DFT results

transition-state theory on rev-vdW-DF2//r2SCAN+rVV10 (no better than guessing on published processes) gives the initial uptake of RuO4 after the inhibitor 1,3-dimethylimidazol-2-ylidene (100 Pa; a layer with a one-molecule gap in each cell wherever it stays, which leaves SiO2 with none) on pristine TiN(100) against an amorphous SiO2 surface carrying 4.1 OH groups per nm² (precursor pressure at the surface 10 Pa) (remark: this method missed its lab check on sticking probabilities; first steps on ideal surfaces, not a film's selectivity; one patch of a glass that a learned potential made; the limits are for a further step that takes 1 s or no time; the slab has a lower form; this approach missed its lab check on selectivity; uptake on SiO2 may be too high; uptake on TiN(100) may be too high) a log₁₀ of uptake rate on TiN(100) over SiO2 (lower limit, 150 °C) of 12.2, a log₁₀ of uptake rate on TiN(100) over SiO2 (lower limit, 250 °C) of 10.7, a log₁₀ of uptake rate on TiN(100) over SiO2 (lower limit, 350 °C) of 9.6, a log10 of the TiN(100)/SiO2 uptake rate ratio, upper limit, at 150 °C of 24.7, a log10 of the TiN(100)/SiO2 uptake rate ratio, upper limit, at 250 °C of 23.1 and a log10 of the TiN(100)/SiO2 uptake rate ratio, upper limit, at 350 °C of 21.9.